Simulation summary

Within MACE-MPA-0 (machine-learned potential), Au$_{3}$Cu$_{3}$Sn$_{5}$In [P3m1, trigonal] (remark: without LO-TO splitting) is found to have a highest Γ-point phonon frequency of 208 1/cm.

Within DFT-r2SCAN, Hf$_{3}$C$_{2}$ [P6$_{3}$/mmc, hexagonal] (remark: doubtful) is found to have a DOS within ~0.2 eV of E$_{F}$ of 0.212 states/eV per atom.

Within r2SCAN+D3(BJ), AlB5N4P2 [Amm2] is found to have a cell volume per atom of 11.9 Å³ per atom.

A two-dimensional crystal of ZrS$_{2}$ (uniaxial Δa/a$_{0}$ = -1.5%, with a the shortest lattice vector) was studied in DFT (LDA), where its theoretical band-gap energy equals 0.80 eV.